InNi₅Co₄ (space group #123) was studied in PBEsol+DMFT, where its long-time d-shell moment in the paramagnet (maximum over sites) equals 1.326 μ_B, its maximum short-time (τ = 0) d-shell moment equals 1.772 μ_B and its mass enhancement m*/m equals 3.341.